Calculated properties

HSE06 on r²SCAN geometries run on amorphous InGaO_x (In/Ga = 1/2), Ga atom (bonded to 4 O; 2.19 Å from the defect) at an O vacancy (charge +2; the missing O was bonded to 1 In and 2 Ga; nearest metals Ga at 1.8 Å, Ga at 2.2 Å, In at 2.7 Å, Ga at 3.5 Å and Ga at 3.5 Å) (remark: such values missed their lab check; a learned potential made the glass; includes a lasting rearrangement of the glass) finished: ⁷¹Ga C_Q = 23.2 MHz
PBE0-D3(BJ)/SMD//B3LYP-D4 run on aqueous reaction H2F2O2Si2 (SMILES F[Si]1(F)O[SiH2]O1) + H2O → SiF2(OH)(OSiH2OH), 1 M in pure H2O, no dissociation, no explicit solvent waters (remark: checked against only a few measurements) finished: free-energy change ΔG from reactants to products at 25 °C = -106.0 kJ mol⁻¹
CCSD(T)//ωB97X-D3(BJ) run on gas-phase ion-pair formation e⁻ + AlMe2(OH2) → AlMe(OH2)⁺ + CH3⁻ + e⁻ (remark: not checked against measurements) finished: thermodynamic threshold (T = 0 K) = 8.62 eV
r²SCAN-D4/SMD//B3LYP-D4 run on the aqueous cleavage of the Si-O bond of Si(OSiH3)(OH)2-OSiH3 (a cluster model of SiO2) by water (helped by acetic acid), 3 further explicit waters, etchant at 1 mol/L, associative path (remark: this method missed its lab check) finished: Gibbs energy of activation at 25 °C taken as the largest increase from the reactants or any preceding minimum = 72.2 kJ mol⁻¹, log10 of the Eyring rate constant per bond (s⁻¹) at 25 °C and 1 M etchant = 0.1